Crystal	Symmetry	System	Functional	Remark	Ionisation energy [eV]
(100)-oriented Ca₂ZrO₄ surface	Pbam, No. 55	film thickness 5.7 Å	DFT-HSE06	-	5.94
(010)-oriented In₂ZrF₆ surface	C2/m, No. 12	film thickness 15.5 Å	HSE12s	-	7.07
(010)-oriented MgBe₂S₃ surface	Cc, No. 9	film thickness 16.4 Å	WC	-	6.19
Sn₃ZnO₄	Amm2, No. 38	2D slab, 3L	optB86b-vdW+U	doubtful	4.12
(101)-oriented Li₆S₂Se surface	I4/mmm, No. 139	film thickness 4.0 Å	DFT-r2SCAN	-	5.12
(001)-oriented Cs₂PdH₂ surface	Pnnm, No. 58	film thickness 16.3 Å	optB88-vdW	-	3.08
(010)-oriented Mg₂CdTe₃ surface	Cc, No. 9	film thickness 6.8 Å	DFT-HSE06	-	6.13
(112̄0)-oriented MgTiN₂ surface	R3̄m, No. 166	film thickness 13.5 Å	DFT-PBEsol	-	4.07
La2PtAs2	P63/mmc	(10-10) surface, 3.8 Å film	DFT-PBEsol	-	2.84
NiRe₂O₈	P3̄m1, No. 164	2D slab, 2L	vdW-DF2	-	7.83
BeZn4S3Te2	R3m	(11-20) surface, 7.9 Å film	DFT-PBEsol	-	5.39
Sn₂O₃	-	Bi on the Sn site (6-fold site) in a sheet, on 1 of 12 sublattice sites	WC	doubtful	5.44